DFT results

Calculations on P on Si's site in β-Si3N4 (space group P63/m) with HSE06 yield an E(+/-) - E_VBM of 4.02 eV and an E_CBM - E(+/-) of 1.76 eV.